DFT results

Ge–O bond cleavage in Ge(OH)3-OSi(OH)3 (a cluster model of SiGe oxide) by HCl in aqueous solution, 3 further explicit waters, etchant at 1 mol/L, its parts already together, associative path; r2SCAN-D4/SMD//B3LYP-D4 (remark: this method missed its lab check); ΔG‡ at 25 °C (maximum rise in G from the reactants or any prior minimum) 29.0 kJ/mol; log10(k_Eyring/s⁻¹) per bond at 25 °C with 1 mol/L pre-associated etchant 7.7
the aqueous oxidation of the Si-Si bond of SiH(SiH3)F-SiH3 (a cluster model of silicon) by HO2⁻, 3 further explicit waters, etchant at 1 mol/L, multistep oxidation; r2SCAN-D4/SMD//B3LYP-D4 (remark: this method missed its lab check; rough, as its top isn't a saddle); Gibbs free energy of activation ΔG‡ at 25 °C for the greatest climb from the reactants or any previously reached minimum (whether or not on the path) 31.3 kJ/mol; log10(k_Eyring/s⁻¹) per bond at 25 °C with 1 mol/L etchant 7.3
oxidation of the In–As bond in the InAs cluster model InCl2(H2O)-AsH2 by H2O2 in aqueous solution, 3 further explicit waters, etchant at 1 mol/L, an alternative to the lowest path found, multistep oxidation; LC-ωPBE-D3(BJ)/SMD//B3LYP-D4 (remark: this method missed its lab check; rough, as a constrained structure stands in for a saddle; the metal has fewer neighbors than in many solids, so may react far more easily than its film; the metal may hold too few waters; ωB97M-V's barriers on metals are below measured ones); ΔG‡ at 25 °C (maximum rise in G from the reactants or any prior minimum) 142.4 kJ/mol
aqueous Hf-O scission with H2O2 as the etching species (no O-O cleavage, Hf(OH)2F-OHf(OH)3 cluster for HfO2), 3 further explicit waters, etchant at 1 mol/L, a path on which the metal first binds the new group; PBE0-D3(BJ)/SMD//B3LYP-D4 (remark: this method missed its lab check; the metal has fewer neighbors than in many solids, so may react far more easily than its film; the metal may hold too few waters; ωB97M-V's barriers on metals are below measured ones; forms with a further bridge, which can be much lower, were left out); ΔG‡ at 25 °C (maximum rise in G from the reactants or any prior minimum) 49.0 kJ/mol; log10(k_Eyring/s⁻¹) per bond at 25 °C with 1 mol/L etchant 4.2
the aqueous cleavage of the Si-N bond of Si(NH2)F2-NHSiH3 (a cluster model of silicon nitride) by acid hydrolysis with H3O⁺, 3 further explicit waters, etchant at 1 mol/L, associative path; DLPNO-CCSD(T)/CBS//B3LYP-D4 plus ωB97M-V/SMD solvation (remark: this method missed its lab check; probably overstates the barrier, as another protonated group would leave first; ωB97M-V's Si-N barriers are far below those from measured etch rates); ΔG‡ at 25 °C (maximum rise in G from the reactants or any prior minimum) 44.1 kJ/mol; log10(k_Eyring/s⁻¹) per bond at 25 °C with 1 mol/L etchant 5.1
the aqueous cleavage of the Si-O bond of Si(OH)F2-OSiH3 (a cluster model of SiO2) by water (helped by HF), 3 further explicit waters, etchant at 1 mol/L, associative path; DLPNO-CCSD(T)/CBS//B3LYP-D4 plus ωB97M-V/SMD solvation (remark: this method missed its lab check); ΔG‡ at 25 °C (maximum rise in G from the reactants or any prior minimum) 65.1 kJ/mol; log10(k_Eyring/s⁻¹) per bond at 25 °C with 1 mol/L etchant 1.4
aqueous oxidation of the Si-Si bond of SiF-Si at a corner of a ten-atom cage cut from silicon and capped with H, as on a (111) face (a cluster model of silicon) by HO2⁻, 3 further explicit waters, etchant at 1 mol/L, an alternative to the lowest path found, multistep oxidation; r2SCAN-D4/SMD//B3LYP-D4 (remark: this method missed its lab check); ΔG‡ at 25 °C (maximum rise in G from the reactants or any prior minimum) 61.3 kJ/mol
the aqueous cleavage of the Si-Si bond of SiH(GeH3)(SiH3)-SiH3 (a cluster model of SiGe) by water, 3 further explicit waters, in pure water, direct path with no adduct; r2SCAN-D4/SMD//B3LYP-D4 (remark: this method missed its lab check); ΔG‡ at 25 °C (maximum rise in G from the reactants or any prior minimum) 137.8 kJ/mol; log10(k_Eyring/s⁻¹) per bond at 25 °C in pure water -11.4
Si-H bond cleavage in SiH(GeH3)F-H (SiGe cluster model) by aqueous OH⁻, 3 further explicit waters, etchant at 1 mol/L, an alternative to the lowest path found, associative path; DLPNO-CCSD(T)/CBS//B3LYP-D4 plus ωB97M-V/SMD solvation (remark: this method missed its lab check; rough, as a constrained structure stands in for a saddle); ΔG‡ at 25 °C (maximum rise in G from the reactants or any prior minimum) 63.2 kJ/mol
aqueous oxidation of the Si-H bond of Si(OSiH3)3-H (a cluster model of silicon's native oxide) by H2O2 with F⁻, 3 further explicit waters, etchant at 1 mol/L, its parts already together, multistep oxidation; LC-ωPBE-D3(BJ)/SMD//B3LYP-D4 (remark: this method missed its lab check); ΔG‡ at 25 °C (maximum rise in G from the reactants or any prior minimum) 131.9 kJ/mol; log10(k_Eyring/s⁻¹) per bond at 25 °C with 1 mol/L pre-associated etchant -10.3
reaction in water in which HO2⁻ oxidizes the Ge-H bond of Ge(SiH3)(OH)2-H (a molecular model of SiGe), 3 further explicit waters, etchant at 1 mol/L, one-step oxidation; ωB97M-V/SMD//B3LYP-D4 (remark: this method missed its lab check; probably too high, as this functional overestimates saddles with a long O-O bond; ωB97M-V's barriers for Ge and SiGe are far above those from measured etch rates); ΔG‡ at 25 °C (maximum rise in G from the reactants or any prior minimum) 100.9 kJ/mol; log10(k_Eyring/s⁻¹) per bond at 25 °C with 1 mol/L etchant -4.9; Eyring log(k2/M⁻¹ s⁻¹) per bond at 25 °C and infinite dilution -4.9
aqueous cleavage of the Si-F bond of SiF3-F by HO2⁻ (keeping its O-O bond), 3 further explicit waters, etchant at 1 mol/L, associative path; LC-ωPBE-D3(BJ)/SMD//B3LYP-D4 (remark: this method missed its lab check); Gibbs free energy of activation ΔG‡ at 25 °C for the greatest climb from the reactants or any previously reached minimum (whether or not on the path) 64.6 kJ/mol; log10(k_Eyring/s⁻¹) per bond at 25 °C with 1 mol/L etchant 1.5
wet-etch step in which aqueous F⁻ breaks the Si-Ge bond of the SiGe cluster model Si(GeH3)3-GeH3, 3 further explicit waters, etchant at 1 mol/L, associative path; LC-ωPBE-D3(BJ)/SMD//B3LYP-D4 (remark: this method missed its lab check; ωB97M-V's barriers for Ge and SiGe are far above those from measured etch rates); ΔG‡ at 25 °C (maximum rise in G from the reactants or any prior minimum) 125.3 kJ/mol; log10(k_Eyring/s⁻¹) per bond at 25 °C with 1 mol/L etchant -9.2
aqueous cleavage of the Si-O bond of Si(OH)2-O in the ring Si(OH)2O(SiH2O)4 (a cluster model of SiO2) by H3PO4, 3 further explicit waters, etchant at 1 mol/L, associative path; PBE0-D3(BJ)/SMD//B3LYP-D4 (remark: this method missed its lab check); ΔG‡ at 25 °C (maximum rise in G from the reactants or any prior minimum) 65.0 kJ/mol; log10(k_Eyring/s⁻¹) per bond at 25 °C with 1 mol/L etchant 1.4
Ge–H bond cleavage in the germanium cluster model GeH(GeH3)2-H by OH⁻ in aqueous solution, 3 further explicit waters, etchant at 1 mol/L, direct path with no adduct; r2SCAN-D4/SMD//B3LYP-D4 (remark: this method missed its lab check; rough, as its top isn't a saddle; ωB97M-V's barriers for Ge and SiGe are far above those from measured etch rates); ΔG‡ at 25 °C (maximum rise in G from the reactants or any prior minimum) 124.5 kJ/mol; log10(k_Eyring/s⁻¹) per bond at 25 °C with 1 mol/L etchant -9.0
aqueous oxidation of the Si-Si bond of SiH(OSiH3)2-SiH3 (a cluster model of silicon's native oxide) by H2O2, 3 further explicit waters, etchant at 1 mol/L, multistep oxidation; ωB97M-V/C-PCM//B3LYP-D4 (remark: this method missed its lab check); ΔG‡ at 25 °C (maximum rise in G from the reactants or any prior minimum) 110.1 kJ/mol; log10(k_Eyring/s⁻¹) per bond at 25 °C with 1 mol/L etchant -6.5
aqueous-phase Si–C scission by H3PO4 in the Si(OH)3-CH2SiH3 cluster model of SiC or SiCO, 3 further explicit waters, etchant at 1 mol/L, an alternative to the lowest path found, direct path with no adduct; ωB97M-V/C-PCM//B3LYP-D4 (remark: this method missed its lab check); ΔG‡ at 25 °C (maximum rise in G from the reactants or any prior minimum) 156.9 kJ/mol
Si–C bond cleavage in the low-k organosilicate cluster model Si(OH)3–CH3 by two HF molecules in aqueous solution, 3 further explicit waters, etchant at 1 mol/L, its parts already together, associative path; ωB97M-V/C-PCM//B3LYP-D4 (remark: this method missed its lab check); ΔG‡ at 25 °C (maximum rise in G from the reactants or any prior minimum) 173.6 kJ/mol; log10(k_Eyring/s⁻¹) per bond at 25 °C with 1 mol/L pre-associated etchant -17.6
Si–H bond-breaking reaction of the model silicon cluster SiH(SiH3)2-H with OH⁻ in water, 2 further explicit waters, etchant at 1 mol/L, associative path; ωB97M-V/C-PCM//B3LYP-D4 (remark: this method missed its lab check; rough, as its top isn't a saddle); ΔG‡ at 25 °C (maximum rise in G from the reactants or any prior minimum) 49.9 kJ/mol; log10(k_Eyring/s⁻¹) per bond at 25 °C with 1 mol/L etchant 4.1
splitting of the silicon model compound Si(OH)3-SiH3 at the Si-Si bond by the HF2⁻ anion in water, 1 further explicit water, etchant at 1 mol/L, associative path; DLPNO-CCSD(T)/CBS//B3LYP-D4 plus ωB97M-V/SMD solvation (remark: this method missed its lab check; with so few waters the separated reactants lie too high, so the etchant seems too reactive); ΔG‡ at 25 °C (maximum rise in G from the reactants or any prior minimum) 51.4 kJ/mol; log10(k_Eyring/s⁻¹) per bond at 25 °C with 1 mol/L etchant 3.8
bond-cleaving attack of HF, accompanied by H3PO4, on the Si–N bond of the Si3N4 cluster model Si(NHSiH3)2(OH)-NHSiH3 in water, 3 further explicit waters, etchant at 1 mol/L, its parts already together, associative path; LC-ωPBE-D3(BJ)/SMD//B3LYP-D4 (remark: this method missed its lab check; another path, with a much lower barrier, may be taken instead; ωB97M-V's Si-N barriers are far below those from measured etch rates); Gibbs free energy of activation ΔG‡ at 25 °C for the greatest climb from the reactants or any previously reached minimum (whether or not on the path) 88.1 kJ/mol; log10(k_Eyring/s⁻¹) per bond at 25 °C with 1 mol/L pre-associated etchant -2.6
OH⁻-mediated Al–N bond breaking in aqueous [Al(OH)3–NH2]⁻ (cluster model for AlN under alkaline conditions), 3 further explicit waters, etchant at 1 mol/L, hydrolysis; ωB97M-V/SMD//B3LYP-D4 (remark: this method missed its lab check; continuum solvation is poor at so high a charge; the metal has fewer neighbors than in many solids, so may react far more easily than its film; the metal may hold too few waters; ωB97M-V's barriers on metals are below measured ones); ΔG‡ at 25 °C (maximum rise in G from the reactants or any prior minimum) 6.4 kJ/mol; log10(k_Eyring/s⁻¹) per bond at 25 °C with 1 mol/L etchant 11.7
the aqueous cleavage of the Ga-P bond of Ga(OH)2(H2O)-PH2 (a cluster model of GaP) by HF, 6 further explicit waters, etchant at 1 mol/L, an alternative to the lowest path found, a path on which the metal first binds the new group; ωB97M-V/C-PCM//B3LYP-D4 (remark: this method missed its lab check; the metal has fewer neighbors than in many solids, so may react far more easily than its film; the metal may hold too few waters; ωB97M-V's barriers on metals are below measured ones); ΔG‡ at 25 °C (maximum rise in G from the reactants or any prior minimum) 81.5 kJ/mol
breaking of the Si-O bond of Si(OCH3)2(CH2CH2CH3)-OCH3 by acid hydrolysis with H3O⁺ as the aqueous etchant, 3 further explicit waters, etchant at 1 mol/L, associative path; r2SCAN-D4/SMD//B3LYP-D4 (remark: this method missed its lab check; probably too high, as the hydronium must stay beside the bond); ΔG‡ at 25 °C (maximum rise in G from the reactants or any prior minimum) 88.2 kJ/mol; log10(k_Eyring/s⁻¹) per bond at 25 °C with 1 mol/L etchant -2.7
aqueous cleavage of the Si-O bond of SiF2-O in the ring SiF2O(SiH2O)3 (a cluster model of SiO2) by OH⁻, 3 further explicit waters, etchant at 1 mol/L, associative path; ωB97M-V/SMD//B3LYP-D4 (remark: this method missed its lab check); ΔG‡ at 25 °C (maximum rise in G from the reactants or any prior minimum) 66.3 kJ/mol; log10(k_Eyring/s⁻¹) per bond at 25 °C with 1 mol/L etchant 1.2
the aqueous cleavage of the Sc-N bond of Sc(OH)2(H2O)-NHSc(OH)2(H2O) (a cluster model of ScN) by acid hydrolysis with H3O⁺, 3 further explicit waters, etchant at 1 mol/L, hydrolysis; r2SCAN-D4/SMD//B3LYP-D4 (remark: this method missed its lab check; the metal has fewer neighbors than in many solids, so may react far more easily than its film; the metal may hold too few waters; ωB97M-V's barriers on metals are below measured ones; forms with a further bridge, which can be much lower, were left out); ΔG‡ at 25 °C (maximum rise in G from the reactants or any prior minimum) 51.5 kJ/mol; log10(k_Eyring/s⁻¹) per bond at 25 °C with 1 mol/L etchant 3.8
Si–N bond rupture upon H3PO4 attack on the silicon nitride model compound Si(NH2)F2-N(SiH3)2 in aqueous media, 3 further explicit waters, etchant at 1 mol/L, an alternative to the lowest path found, associative path; r2SCAN-D4/SMD//B3LYP-D4 (remark: this method missed its lab check; ωB97M-V's Si-N barriers are far below those from measured etch rates); ΔG‡ at 25 °C (maximum rise in G from the reactants or any prior minimum) 47.4 kJ/mol
the aqueous cleavage of the Si-O bond of Si(OH)3-OSi(OH)3 (a cluster model of SiO2) by HCl, 3 further explicit waters, etchant at 1 mol/L, its parts already together, an alternative to the lowest path found, direct path with no adduct; r2SCAN-D4/SMD//B3LYP-D4 (remark: this method missed its lab check); ΔG‡ at 25 °C (maximum rise in G from the reactants or any prior minimum) 92.2 kJ/mol
In(OH)2(H2O)–PH2 + H2O (aqueous In–P cleavage, InP cluster model), 3 further explicit waters, in pure water, hydrolysis; ωB97M-V/C-PCM//B3LYP-D4 (remark: this method missed its lab check; rough, as its top isn't a saddle; the metal has fewer neighbors than in many solids, so may react far more easily than its film; the metal may hold too few waters; ωB97M-V's barriers on metals are below measured ones); ΔG‡ at 25 °C (maximum rise in G from the reactants or any prior minimum) 119.1 kJ/mol; log10(k_Eyring/s⁻¹) per bond at 25 °C in pure water -8.1
Ge-Si oxidation reaction of GeH(SiH3)(OH)-SiH3 (a molecular model of SiGe) with aqueous peroxyacetic acid, 3 further explicit waters, etchant at 1 mol/L, an alternative to the lowest path found, one-step oxidation; ωB97M-V/C-PCM//B3LYP-D4 (remark: this method missed its lab check; ωB97M-V's barriers for Ge and SiGe are far above those from measured etch rates); ΔG‡ at 25 °C (maximum rise in G from the reactants or any prior minimum) 82.9 kJ/mol
HF/HCl-induced Ge–Si scission in Ge(SiH3)(OH)2-SiH3 (a cluster mimicking SiGe) in aqueous medium, 3 further explicit waters, etchant at 1 mol/L, its parts already together, associative path; ωB97M-V/SMD//B3LYP-D4 (remark: this method missed its lab check; ωB97M-V's barriers for Ge and SiGe are far above those from measured etch rates); ΔG‡ at 25 °C (maximum rise in G from the reactants or any prior minimum) 155.4 kJ/mol; log10(k_Eyring/s⁻¹) per bond at 25 °C with 1 mol/L pre-associated etchant -14.4
Si–Si bond cleavage in the SiGe cluster model Si(GeH3)2(OH)-SiH3 by HF2⁻ in aqueous solution, 3 further explicit waters, etchant at 1 mol/L, an alternative to the lowest path found, associative path; PBE0-D3(BJ)/SMD//B3LYP-D4 (remark: this method missed its lab check); ΔG‡ at 25 °C (maximum rise in G from the reactants or any prior minimum) 84.9 kJ/mol